Formula & Symmetry & Functional & Remark & Result & experimental value \\
\hline
Cu2Al2TeSe3 & C2 & r²SCAN & - & largest phonon frequency in the Brillouin zone 374 cm-1; highest LO phonon frequency at Γ 374 cm-1; mean vibrational frequency 178 cm-1; Debye temperature from the mean lattice vibrational frequency 342 K; width of the widest forbidden frequency range between phonon bands 114 cm-1; ZPVE 33.2 meV/atom & - \\
VOF₃ & No. 14 & r²SCAN+rVV10 & - & largest phonon frequency in the Brillouin zone 1148 cm-1; highest LO phonon frequency at Γ 1148 cm-1; mean vibrational frequency 366 cm-1; Debye temperature from the mean lattice vibrational frequency 703 K; width of the widest forbidden frequency range between phonon bands 313 cm-1; ZPVE 68.1 meV/atom & - \\
rhombohedral graphite (C) & - & r²SCAN+rVV10 & - & largest phonon frequency in the Brillouin zone 1629 cm-1; mean vibrational frequency 938 cm-1; Debye temperature from the mean lattice vibrational frequency 1800 K; width of the widest forbidden frequency range between phonon bands 0 cm-1; ZPVE 174.5 meV/atom; constant-volume specific heat capacity at 298 K 0.698 J/g·K & C (diamond, Fd-3m): Debye temperature = 1860 K (approximate) \\
AlSe & No. 187 & r²SCAN+rVV10 & - & largest phonon frequency in the Brillouin zone 461 cm-1; mean vibrational frequency 218 cm-1; Debye temperature from the mean lattice vibrational frequency 418 K; width of the widest forbidden frequency range between phonon bands 87 cm-1; ZPVE 40.5 meV/atom; constant-volume specific heat capacity at 298 K 0.420 J/g·K & - \\
As4S4 & C2/c & r²SCAN+rVV10 & - & largest phonon frequency in the Brillouin zone 381 cm-1; mean vibrational frequency 205 cm-1; Debye temperature from the mean lattice vibrational frequency 394 K; width of the widest forbidden frequency range between phonon bands 85 cm-1; ZPVE 38.2 meV/atom; constant-volume specific heat capacity at 298 K 0.420 J/g·K & - \\
Cs₃ScSb₂ & No. 72 & r²SCAN+rVV10 & - & largest phonon frequency in the Brillouin zone 251 cm-1 & - \\
La₅GaSe₈ & No. 82 & r²SCAN+rVV10 & - & largest phonon frequency in the Brillouin zone 208 cm-1; highest LO phonon frequency at Γ 208 cm-1; mean vibrational frequency 115 cm-1; Debye temperature from the mean lattice vibrational frequency 221 K; width of the widest forbidden frequency range between phonon bands 0 cm-1; ZPVE 21.4 meV/atom & - \\
BaTe2O6 & Cmcm & r²SCAN & - & largest phonon frequency in the Brillouin zone 801 cm-1; highest LO phonon frequency at Γ 801 cm-1; mean vibrational frequency 341 cm-1; Debye temperature from the mean lattice vibrational frequency 654 K; width of the widest forbidden frequency range between phonon bands 15 cm-1; ZPVE 63.4 meV/atom & - \\
Cu₃(AsO₄)₂ & No. 2 & r²SCAN & - & largest phonon frequency in the Brillouin zone 912 cm-1; highest LO phonon frequency at Γ 912 cm-1; mean vibrational frequency 385 cm-1; Debye temperature from the mean lattice vibrational frequency 739 K; width of the widest forbidden frequency range between phonon bands 96 cm-1; ZPVE 71.7 meV/atom & - \\
Mg₂B₂O₅ & No. 2 & r²SCAN & - & largest phonon frequency in the Brillouin zone 1579 cm-1; highest LO phonon frequency at Γ 1571 cm-1; mean vibrational frequency 570 cm-1; Debye temperature from the mean lattice vibrational frequency 1093 K; width of the widest forbidden frequency range between phonon bands 171 cm-1; ZPVE 105.9 meV/atom & - \\
Sr₅V₃O₁₂Br & No. 176 & r²SCAN & - & largest phonon frequency in the Brillouin zone 911 cm-1; mean vibrational frequency 332 cm-1; Debye temperature from the mean lattice vibrational frequency 637 K; width of the widest forbidden frequency range between phonon bands 350 cm-1; ZPVE 61.8 meV/atom; constant-volume specific heat capacity at 298 K 0.476 J/g·K & - \\
B20 PtAl & P213 & r²SCAN & - & largest phonon frequency in the Brillouin zone 375 cm-1; mean vibrational frequency 200 cm-1; Debye temperature from the mean lattice vibrational frequency 384 K; width of the widest forbidden frequency range between phonon bands 105 cm-1; ZPVE 37.2 meV/atom; constant-volume specific heat capacity at 298 K 0.205 J/g·K & - \\
Mg2HgS3 & Fdd2 & r²SCAN & - & largest phonon frequency in the Brillouin zone 402 cm-1; highest LO phonon frequency at Γ 402 cm-1; mean vibrational frequency 215 cm-1; Debye temperature from the mean lattice vibrational frequency 412 K; width of the widest forbidden frequency range between phonon bands 23 cm-1; ZPVE 39.9 meV/atom & - \\
InGaWO₆ & No. 163 & r²SCAN & - & largest phonon frequency in the Brillouin zone 822 cm-1; mean vibrational frequency 375 cm-1; Debye temperature from the mean lattice vibrational frequency 718 K; width of the widest forbidden frequency range between phonon bands 49 cm-1; ZPVE 69.7 meV/atom; constant-volume specific heat capacity at 298 K 0.361 J/g·K & - \\
Ca2NiPtO6 & P21/c & r²SCAN+U & may be too low, without LO-TO splitting & largest phonon frequency in the Brillouin zone 611 cm-1 & - \\
1T-HfSe₂ & - & r²SCAN+rVV10 & - & largest phonon frequency in the Brillouin zone 233 cm-1; highest LO phonon frequency at Γ 231 cm-1; mean vibrational frequency 141 cm-1; Debye temperature from the mean lattice vibrational frequency 270 K; width of the widest forbidden frequency range between phonon bands 0 cm-1; ZPVE 26.2 meV/atom & - \\
AgGaTe2 & R3m & r²SCAN+rVV10 & may be too low, without LO-TO splitting & largest phonon frequency in the Brillouin zone 229 cm-1 & - \\
Tl₆HgBr₈ & No. 148 & r²SCAN+rVV10 & - & largest phonon frequency in the Brillouin zone 136 cm-1; highest LO phonon frequency at Γ 134 cm-1 & - \\
CaS₃O₁₀ & No. 14 & r²SCAN & - & largest phonon frequency in the Brillouin zone 1429 cm-1; highest LO phonon frequency at Γ 1429 cm-1; mean vibrational frequency 524 cm-1; Debye temperature from the mean lattice vibrational frequency 1006 K; width of the widest forbidden frequency range between phonon bands 211 cm-1; ZPVE 97.5 meV/atom & - \\
SiC & No. 156 & r²SCAN & - & largest phonon frequency in the Brillouin zone 979 cm-1; highest LO phonon frequency at Γ 979 cm-1; mean vibrational frequency 602 cm-1; Debye temperature from the mean lattice vibrational frequency 1155 K; width of the widest forbidden frequency range between phonon bands 105 cm-1; ZPVE 112.0 meV/atom & SiC (3C, F-43m): Debye temperature = 1200 K; SiC (phase not stated): zone-centre LO phonon = 970 cm⁻¹ (infrared lattice spectrum) \\
Ca₆TiO₈ & No. 225 & r²SCAN & - & largest phonon frequency in the Brillouin zone 614 cm-1; highest LO phonon frequency at Γ 614 cm-1; mean vibrational frequency 321 cm-1; Debye temperature from the mean lattice vibrational frequency 616 K; width of the widest forbidden frequency range between phonon bands 0 cm-1; ZPVE 59.7 meV/atom & - \\
Eu₃As₂S₈ & No. 167 & r²SCAN+rVV10 & may be too low, without LO-TO splitting & largest phonon frequency in the Brillouin zone 415 cm-1 & - \\
Ag₂InAlSe₄ & No. 82 & r²SCAN+rVV10 & - & largest phonon frequency in the Brillouin zone 369 cm-1; highest LO phonon frequency at Γ 369 cm-1; mean vibrational frequency 147 cm-1; Debye temperature from the mean lattice vibrational frequency 283 K; width of the widest forbidden frequency range between phonon bands 109 cm-1; ZPVE 27.4 meV/atom & - \\
AuCN & No. 183 & r²SCAN+rVV10 & - & largest phonon frequency in the Brillouin zone 2290 cm-1; highest LO phonon frequency at Γ 2290 cm-1; mean vibrational frequency 484 cm-1; Debye temperature from the mean lattice vibrational frequency 929 K; width of the widest forbidden frequency range between phonon bands 1606 cm-1; ZPVE 90.1 meV/atom & - \\